{"formula": "Nb2WCrC2 (niobium tungsten chromium carbide)", "sg": "P4mm", "case": "neutral C interstitial, 24-atom cell", "xc": "r2SCAN", "largest shift of a host atom [Å]": 0.274}
{"formula": "Ag2SiSe3", "sg": "P2_1/c", "case": "(010)-oriented surface, 10.3 Å film", "xc": "HSE06", "electron affinity [eV]": 3.54}
{"formula": "Ta3TiPt2Al6", "sg": "P3m1", "xc": "r2SCAN", "density of states within about 0.4 eV of the Fermi level [states/eV per atom]": 0.505, "energy of mixing from Ta2PtAl3 and Ti2PtAl3 in the P63/mmc structure [meV/atom]": 14.46}
{"formula": "AgNi2GaF8", "sg": "Cmmm", "xc": "WC", "magnetic moment [μB/atom]": 0.33}